First-principles data

| compound | symmetry | case | theory | cell volume per atom [Å^3/atom] |
|---|---|---|---|---|
| Nb3MoRu2 | #123 | +0.75% [001] uniaxial strain | PET-OMAD-S (machine-learned potential) | 15.8 |